Computed values

r2SCAN+rVV10 gives pristine InP(110) after adsorption of 2.0 HCl/nm² (A = 1.47 nm² per surface cell) (remark: from a provisional projection) a mean ICOHP per H-P bond, added H with 1 P neighbors of -6.50 eV and a mean ICOBI per H–P bond, added H with 1 P neighbours of 0.95.